{"compound": "amorphous oxide of In and Zn in the atomic ratio 1:2", "system": "O atom (neighbours Zn at 1.90 Å (which has 4 O), Zn at 1.98 Å (4 O), Zn at 2.22 Å (4 O), In at 2.32 Å (6 O)), undefected host, quenched structure no. 7", "method": "HSE06 ΔSCF on r²SCAN geometries", "remark": "not checked against measurements; a learned potential made the glass", "O 1s XPS binding energy shift vs. the mean over O atoms in the defect-free film [eV]": 0.34}
{"compound": "hexagonal La2O3", "space_group": "P-3m1", "system": "Y on La's site next to a vacancy of La, charge -3, atom: O with 1 Y at 2.19 Å and 2 La at 2.28 Å, 2.2 Å from the defect", "method": "HSE06 ΔSCF on r²SCAN geometries", "remark": "such values missed their lab check", "O 1s binding energy shift with respect to the corresponding site in the pristine bulk [eV]": -0.68, "O 1s core-level shift with respect to the site-averaged pristine bulk value [eV]": -0.55}
{"compound": "antiferrodistortive strontium titanate", "system": "substitutional Ta impurity at the Ti site, charge +1, atom: O with 1 Ta at 1.97 Å, 1 Ti at 2.00 Å and 4 Sr at 2.67 to 2.94 Å, 2.0 Å from the defect", "method": "HSE06 ΔSCF on r²SCAN geometries", "remark": "such values missed their lab check", "O 1s binding energy shift with respect to the corresponding site in the pristine bulk [eV]": 0.40, "O 1s core-level shift with respect to the site-averaged pristine bulk value [eV]": 0.40}
{"compound": "monoclinic HfO2", "space_group": "P21/c", "system": "S on O's site next to Sr on Hf's site, charge +2, on the O site with 3 Hf at 2.04 to 2.14 Å, atom: O with 1 S at 1.65 Å, 2 Hf at 2.10 to 2.39 Å and 1 Sr at 2.44 Å, 1.6 Å from the defect", "method": "HSE06 ΔSCF on r²SCAN geometries", "remark": "such values missed their lab check", "O 1s binding energy shift with respect to the corresponding site in the pristine bulk [eV]": 2.43, "O 1s core-level shift with respect to the site-averaged pristine bulk value [eV]": 2.17}
{"compound": "amorphous Al2O3 film on amorphous In3GaZn2O8", "system": "O atom (bonded to 2 Al at 1.77 to 1.79 Å and 1 In at 2.18 Å; 2.6 Å from the defect's centre; 2.2 Å into the amorphous Al2O3 from the interface) at an O vacancy (charge +2; 1.2 Å into the amorphous Al2O3 from the interface) in a stack", "method": "r²SCAN ΔSCF on HSE06 geometries", "remark": "atoms' shifts narrowly missed their lab check; one small model of the interface; includes a wider rearrangement of the stack", "defect-induced shift in the O 1s binding energy of the same atom [eV]": 0.04}
{"compound": "simulation model 2 of a non-crystalline SiO2 layer over non-crystalline InGaZnO4", "system": "O atom (bonded to 2 Si at 1.61 to 1.62 Å with an angle of 142°; 2.9 Å from the defect's centre; 2.4 Å into the amorphous SiO2 from the interface) at an O vacancy with added Cl (charge +1; 0.4 Å into the amorphous SiO2 from the interface) in a stack", "method": "r²SCAN ΔSCF on HSE06 geometries", "remark": "atoms' shifts narrowly missed their lab check; one small model of the interface; includes a wider rearrangement of the stack; includes this model's interface dipole", "core-level shift (CLS) of O 1s from its mean binding energy inside the pristine (defect-free) amorphous InGaZnO4 [eV]": 2.31}
{"compound": "monoclinic HfO2(001) between Ti3AlC(001) electrodes", "system": "O atom (bonded to 1 Al at 1.90 Å and 2 Hf at 2.00 to 2.12 Å; 2.7 Å from the defect's centre; 1.9 Å into the monoclinic HfO2(001) from the electrode's outer plane) at a Ti vacancy (in the electrode's outer plane) in a stack", "method": "PBEsol ΔSCF on r²SCAN geometries", "remark": "atoms' shifts narrowly missed their lab check; one small model of the interface; atoms move off their sites; the stack's own moments are left out; the shift's zero is unsure by a few tenths of an eV", "O 1s CLS vs. the average BE 3–5.5 Å from the metal in defect-free m-HfO2(001) [eV]": -0.40, "initial-state component of the O 1s CLS vs. the mean line in pristine m-HfO2(001) at 3–5.5 Å from the metal [eV]": -0.08, "final-state relaxation contribution to the O 1s binding energy shift relative to the average for atoms 3 to 5.5 Å from the metal in pristine monoclinic HfO2(001) [eV]": -0.32}
{"compound": "a-InGaZnO (In:Ga:Zn = 1:3:2)", "system": "O atom (neighbours Ga at 1.91 Å (which has 4 O), Zn at 1.96 Å (4 O), Zn at 2.11 Å (4 O), In at 2.20 Å (5 O); 2.18 Å from the defect) at an O vacancy (charge +2; the missing O was bonded to 3 Ga and 1 Zn; nearest metals Ga at 2.1 Å, Ga at 2.3 Å, Ga at 2.3 Å, Zn at 2.4 Å and Ga at 3.0 Å)", "method": "r²SCAN ΔSCF", "remark": "not checked against measurements; a learned potential made the glass; without the cell's charged background, about 0.2 eV higher per unit of positive charge", "O 1s XPS binding energy shift vs. the mean over O atoms in the defect-free film [eV]": 0.67}
{"compound": "SiO2 on (1-100) 4H-SiC", "system": "O atom (bonded to 1 C at 1.26 Å and 1 Si at 1.74 Å with an angle of 134°; bonded to the added C; 1.2 Å into the amorphous SiO2 from the interface) at interstitial C (charge 0; 1.1 Å into the amorphous SiO2 from the interface) in a stack", "method": "HSE06 ΔSCF", "remark": "atoms' shifts narrowly missed their lab check; one small model of the interface", "core-level shift (CLS) of O 1s from its mean binding energy inside the pristine (defect-free) amorphous SiO2 [eV]": 1.25}
{"compound": "amorphous Al2O3 film on amorphous InGaZn4O7", "system": "O atom (bonded to 2 Al at 1.73 Å and 1 Zn at 1.94 Å; bonded to the added Zn; 3.7 Å into the amorphous Al2O3 from the interface) at Zn on Al's site (charge -1; 5.2 Å into the amorphous Al2O3 from the interface) in a stack", "method": "HSE06 ΔSCF", "remark": "atoms' shifts narrowly missed their lab check; one small model of the interface", "defect-induced shift in the O 1s binding energy of the same atom [eV]": -1.30}
{"compound": "bare GaN (10-10) substrate", "system": "O atom (bonded to O, and to N of the surface) of intact adsorbed O3, areal coverage of 1.01 per square nanometer", "method": "HSE06 ΔSCF on r²SCAN+rVV10 geometries", "remark": "not checked against measurements; at best metastable, as a reacted form is lower; less sure, as electrons probably drifted into a level that the hole pulls down", "O 1s core-electron binding energy shift (ΔCEBE) relative to O bound to O in an isolated O3 molecule [eV]": -3.72}
{"compound": "amorphous ZrO2 film on amorphous SiO2", "system": "O atom (bonded to 1 H at 0.96 Å, 1 Si at 1.67 Å and 1 Zr at 2.28 Å; bonded to the added H; 1.6 Å into the amorphous SiO2 from the interface) at interstitial H (charge +1; 2.0 Å into the amorphous SiO2 from the interface) in a stack", "method": "r²SCAN ΔSCF on HSE06 geometries", "remark": "atoms' shifts narrowly missed their lab check; one small model of the interface; includes this model's interface dipole; not converged with the cell's size", "core-level shift (CLS) of O 1s from its mean binding energy inside the pristine (defect-free) amorphous ZrO2 [eV]": 3.65}
{"compound": "amorphous oxide of In and Zn in the atomic ratio 1:5", "system": "O atom (of those within 4 Å) whose 1s level changes most at an O vacancy holding two H (charge 0)", "method": "HSE06 ΔSCF on r²SCAN geometries", "remark": "not checked against measurements; a learned potential made the glass", "O 1s BE shift vs. the defect-free film's O mean (average of 6 sites) [eV]": -0.39, "O 1s core-level shift (CLS) from the mean O 1s BE of the defect-free film, minimum across 6 sites [eV]": -0.84, "highest of 6 site-resolved oxygen 1s binding-energy shifts, with the oxygen mean in the defect-free film taken as zero [eV]": 0.18, "O 1s binding energy shift scatter (1σ, 6 sites) [eV]": 0.36}
{"compound": "CH3-terminated Si(111) (one CH3 per surface Si atom)", "system": "O atom (bonded to 2 Si of the surface; one of 2 alike) of reacted RuO4 (split into HORu (with H from the slab, on C) and 3 × O (on Si)), areal coverage of 0.87 per square nanometer", "method": "PBEsol ΔSCF on r²SCAN+rVV10 geometries", "remark": "not checked against measurements; other products may be lower", "EB(O 1s) − EB(O 1s, O bonded to Ru in RuO4 gas) [eV]": -4.41}
{"compound": "amorphous InGaZnO4 with a low mass density of 5.53 g cm⁻³", "system": "O atom (neighbours Ga at 1.93 Å (which has 4 O), Zn at 2.01 Å (4 O), Zn at 2.08 Å (4 O), In at 2.18 Å (5 O); 2.56 Å from the defect) at an O vacancy holding two H (charge 0; as two H on metals; the missing O was bonded to 3 In and 1 Ga; nearest metals Ga at 1.9 Å, In at 2.3 Å, In at 2.4 Å, In at 2.8 Å and Zn at 3.3 Å)", "method": "HSE06 ΔSCF on r²SCAN geometries", "remark": "not checked against measurements; a learned potential made the glass; includes a lasting rearrangement of the glass", "O 1s XPS binding energy shift vs. the mean over O atoms in the defect-free film [eV]": -0.35}
{"compound": "a-InGaZnO (In:Ga:Zn = 5:1:6)", "system": "O atom (neighbours Ga at 1.87 Å (which has 4 O), In at 2.13 Å (6 O), In at 2.35 Å (6 O), In at 2.43 Å (5 O)), undefected host, quenched structure no. 7", "method": "r²SCAN ΔSCF", "remark": "not checked against measurements; a learned potential made the glass", "O 1s XPS binding energy shift vs. the mean over O atoms in the defect-free film [eV]": 0.15}
{"compound": "a-InGaZnO (In:Ga:Zn = 1:1:4)", "system": "random atom, free of defects", "method": "HSE06 ΔSCF on r²SCAN geometries", "remark": "not checked against measurements; a learned potential made the glass", "highest of 48 site-resolved oxygen 1s binding-energy shifts, with the oxygen mean in the defect-free film taken as zero [eV]": 0.86, "O 1s binding energy shift scatter (1σ, 48 sites) [eV]": 0.35, "average O 1s BE shift for the 3 sites with 2 Ga and 1 Zn nearest neighbors (vs. the O mean in the defect-free film) [eV]": 0.48, "average O 1s BE shift for the 11 sites with 1 Ga and 2 Zn nearest neighbors (vs. the O mean in the defect-free film) [eV]": -0.10, "average O 1s BE shift for the 3 sites with 2 In and 2 Zn nearest neighbors (vs. the O mean in the defect-free film) [eV]": -0.20}
{"compound": "amorphous oxide of In and Zn in the atomic ratio 1:3", "system": "O atom (neighbours Zn at 1.97 Å (which has 4 O), Zn at 2.01 Å (4 O), In at 2.10 Å (5 O), In at 2.34 Å (6 O)), undefected host, quenched structure no. 5", "method": "r²SCAN ΔSCF", "remark": "not checked against measurements; a learned potential made the glass", "O 1s XPS binding energy shift vs. the mean over O atoms in the defect-free film [eV]": -0.11}
{"compound": "ZrO2-on-SiO2 dielectric stack on the (001) surface of silicon", "system": "O atom (bonded to 2 Si at 1.61 to 1.65 Å with an angle of 148°; 2.2 Å from the defect's centre; 1.1 Å into the amorphous SiO2 from the Si/SiO2 interface at the channel's upper face) at an O vacancy (charge 0; 0.1 Å into the amorphous SiO2 from the Si/SiO2 interface at the channel's upper face) in a stack", "method": "PBEsol ΔSCF on HSE06 geometries", "remark": "atoms' shifts narrowly missed their lab check; one small model of the interface", "defect-induced shift in the O 1s binding energy of the same atom [eV]": -0.08, "initial-state contribution to the O 1s core-level shift relative to the same atom without the defect [eV]": 0.12, "screening part of the defect-induced O 1s core-level shift (same atom, with vs. without the defect) [eV]": -0.20}
{"compound": "amorphous oxide of Ga and Zn in the atomic ratio 1:2", "system": "O atom (neighbours Ga at 1.85 Å (which has 4 O), Ga at 1.90 Å (4 O), Zn at 1.94 Å (4 O); 2.88 Å from the defect) at an O vacancy (charge +2; the missing O was bonded to 1 Ga and 3 Zn; nearest metals Zn at 2.1 Å, Ga at 2.3 Å, Zn at 2.5 Å, Zn at 2.7 Å and Zn at 2.9 Å)", "method": "HSE06 ΔSCF on r²SCAN geometries", "remark": "not checked against measurements; a learned potential made the glass; includes a lasting rearrangement of the glass; without the cell's charged background, about 0.2 eV higher per unit of positive charge", "O 1s XPS binding energy shift vs. the mean over O atoms in the defect-free film [eV]": 0.88}
{"compound": "orthorhombic Hf0.5Zr0.5O2(100) slab supported on non-crystalline SiO2", "system": "O atom (bonded to 2 Si at 1.60 to 1.67 Å with an angle of 119°; 4.6 Å from the defect's centre; 1.8 Å into the amorphous SiO2 from the interface) at an O vacancy with 2 La in place of Hf and Zr beside it (charge 0; 0.8 Å into the orthorhombic Hf0.5Zr0.5O2 from the interface) in a stack", "method": "PBEsol ΔSCF on HSE06 geometries", "remark": "atoms' shifts narrowly missed their lab check; one small model of the interface; the alloy is an ordered stand-in; includes a wider rearrangement of the stack; atoms move off their sites; includes this model's interface dipole", "O 1s core-level shift vs. the average line in pristine orthorhombic Hf0.5Zr0.5O2 [eV]": 1.95, "O 1s shift, initial-state part, relative to the mean line inside the defect-free orthorhombic Hf0.5Zr0.5O2 [eV]": 0.57, "final-state part of the O 1s CLS vs. the mean line in the interior of defect-free o-Hf0.5Zr0.5O2 [eV]": 1.38}
{"compound": "amorphous In-Ga-Zn oxide (In:Ga:Zn = 1:2:1)", "system": "O atom (neighbours Ga at 1.89 Å (which has 4 O), Ga at 1.93 Å (4 O), Zn at 2.04 Å (4 O), Zn at 2.12 Å (4 O); 2.56 Å from the defect) at an O vacancy holding one H (charge +1; as H on metal; the missing O was bonded to 2 Ga and 1 Zn; nearest metals Ga at 1.7 Å, Zn at 2.2 Å, Ga at 2.9 Å, Ga at 3.0 Å and Zn at 3.3 Å)", "method": "LAK ΔSCF on r²SCAN geometries", "remark": "not checked against measurements; a learned potential made the glass; includes a lasting rearrangement of the glass; without the cell's charged background, about 0.2 eV higher per unit of positive charge", "O 1s XPS binding energy shift vs. the mean over O atoms in the defect-free film [eV]": 1.12}
{"compound": "amorphous HfO2 film on amorphous In2O3", "system": "O atom (bonded to 2 Hf at 2.06 to 2.13 Å and 1 La at 2.24 Å; bonded to the added La; 2.8 Å into the amorphous HfO2 from the interface) at an O vacancy with 2 La in place of 2 Hf beside it (charge 0; 1.6 Å into the amorphous HfO2 from the interface) in a stack", "method": "PBEsol ΔSCF on HSE06 geometries", "remark": "atoms' shifts narrowly missed their lab check; one small model of the interface; includes a wider rearrangement of the stack; includes this model's interface dipole", "core-level shift (CLS) of O 1s from its mean binding energy inside the pristine (defect-free) amorphous In2O3 [eV]": -0.45, "oxygen 1s chemical shift excluding final-state screening, referred to the average photoemission line inside the amorphous In2O3 film without the defect [eV]": -0.72, "final-state shift ΔEFS(O 1s) vs. the mean line inside a-In2O3 without the defect [eV]": 0.27}
{"compound": "pristine platinum (111) substrate", "system": "O atom (in CO; bonded to C) of reacted Mo(CO)6 (split into C5MoO5 (on Pt) and CO (on Pt)), areal coverage of 0.94 per square nanometer", "method": "r²SCAN ΔSCF on r²SCAN+rVV10 geometries", "remark": "not checked against measurements; other products may be lower", "core-level shift (CLS) of O 1s, after addition of the surface's pre-adsorption work function, with respect to O bound to C in the free hexacarbonylmolybdenum(0) molecule [eV]": -1.44, "initial-state part of the O 1s shift (relative to O bonded to C in gaseous hexacarbonylmolybdenum, after adding the adsorbate-free surface's work function) [eV]": 0.62, "final-state (screening) part of the O 1s shift (relative to O bonded to C in gaseous hexacarbonylmolybdenum, after adding the adsorbate-free surface's work function) [eV]": -2.06}